First-principles data

Task: estimate the PBEsol result for PdInGa in F-43m.
Answer: magnetic moment 0.0 μB/atom

Q: What does r²SCAN give for Ca2TiSnO6 in P21/c?
A: The magnetic moment is 0.0 μB/atom.

Q: What does r²SCAN give for LaOSe in Cmce?
A: The magnetic moment is 0.0 μB/atom.

Task: estimate the r²SCAN result for Ca2AcMg4Ge4 in Immm.
Answer: magnetic moment 0.0 μB/atom

Task: estimate the r²SCAN result for NpSbO in P4/nmm.
Answer: magnetic moment 0.0 μB/atom

Q: What does PBE give for MgPt6Cd in Fm-3m?
A: The magnetic moment is 0.0 μB/atom.

Q: What does r²SCAN give for CaCu5-type YbCu5?
A: The magnetic moment is 0.0 μB/atom.

Q: What does r²SCAN+rVV10 give for Hf2Au in I4/mmm?
A: The magnetic moment is 0.0 μB/atom.

Task: estimate the r²SCAN result for ThPd3 in Pm-3m.
Answer: magnetic moment 0.0 μB/atom

Q: What does r²SCAN+rVV10 give for K3BiO4 in P2/c?
A: The magnetic moment is 0.0 μB/atom.

Q: What does r²SCAN give for KTcO4 (potassium pertechnetate) in Pnma?
A: The magnetic moment is 0.0 μB/atom.

Task: estimate the r²SCAN+rVV10 result for β-LiAsSe2.
Answer: magnetic moment 0.0 μB/atom

Task: estimate the r²SCAN result for CaAs2O6 in P-31m.
Answer: magnetic moment 0.0 μB/atom

Task: estimate the r²SCAN result for Ni3SnSi in P-6m2.
Answer: magnetic moment 0.0 μB/atom

Q: What does r²SCAN give for K2Cd2O3 in P21/c?
A: The magnetic moment is 0.0 μB/atom.

Task: estimate the r²SCAN+rVV10 result for MgH2F4 in Fdd2.
Answer: magnetic moment 0.0 μB/atom

Task: estimate the r²SCAN+rVV10 result for Sc2SnSe4 in Pnma.
Answer: magnetic moment 0.0 μB/atom

Task: estimate the PBE result for Cs2LiPt3Ga4 in I4/mmm.
Answer: magnetic moment 0.0 μB/atom

Q: What does r²SCAN+rVV10 give for TaAs2 (tantalum diarsenide) in C2/m?
A: The magnetic moment is 0.0 μB/atom.

Q: What does r²SCAN+rVV10 give for HgGa3Te2 in P3m1?
A: The magnetic moment is 0.0 μB/atom.

Task: estimate the r²SCAN result for Ba3Pd2Au2 in Immm.
Answer: magnetic moment 0.0 μB/atom

Q: What does r²SCAN give for Yb3S2F4 in I4/mmm?
A: The magnetic moment is 0.2 μB/atom.

Q: What does r²SCAN give for Mg2CuAs2 in P3m1?
A: The magnetic moment is 0.0 μB/atom.

Task: estimate the r²SCAN+rVV10 result for calcite-type gallium borate in R-3c.
Answer: magnetic moment 0.0 μB/atom

Task: estimate the r²SCAN result for Li2Er8H8S9 in R-3m (remark: 4f moments left out).
Answer: magnetic moment 0.0 μB/atom

Task: estimate the r²SCAN result for Pb2BiF7 in I4.
Answer: magnetic moment 0.0 μB/atom

Task: estimate the r²SCAN result for YRe4Al8 in I4/mmm.
Answer: magnetic moment 0.0 μB/atom

Q: What does r²SCAN give for Zr3Nb2GaSi3 in P6_3/mcm?
A: The magnetic moment is 0.0 μB/atom.

Task: estimate the optB86b-vdW result for InSnF3 in P-3.
Answer: magnetic moment 0.0 μB/atom

Task: estimate the r²SCAN result for Mg2ZnCl6 in Cm.
Answer: magnetic moment 0.0 μB/atom

Task: estimate the r²SCAN+rVV10 result for NaCl·H2O in Pmma.
Answer: magnetic moment 0.0 μB/atom

Q: What does r²SCAN+rVV10 give for CsNdTe4 in P4/nbm (remark: 4f moments left out)?
A: The magnetic moment is 0.0 μB/atom.